Simulation summary

InAlGa3PAs4 (space group Cm) was studied in optPBE-vdW (remark: doubtful: it includes the strain energy of another functional's geometry), where its enthalpy of mixing ΔH_mix from the Cm end members InAl4PAs4 and InGa4PAs4 equals -3.177 meV per atom.